Calculated properties

tetragonal Mn3Al4 [I4/mmm, #139] by r²SCAN => average volume per atom 14.4 Å^3/atom
MnFe8Co3Pt4 [P4mm] by PBEsol => average volume per atom 12.1 Å^3/atom
monoclinic Lu2Br5 [P21/m, #11], +3% [010] uniaxial strain by r2SCAN+D3(BJ) => average volume per atom 28.4 Å^3/atom
rhombohedral La4Al3 [R-3, #148] by r²SCAN => average volume per atom 28.6 Å^3/atom